Gd3InO (Pm-3m, #221)
functional: PBEsol+SOC
density of states within about 0.2 eV of the Fermi level: 1.268 states/eV per atom
largest spin moment on one atom: 6.774 μB
largest orbital moment on one atom, in size: 0.098 μB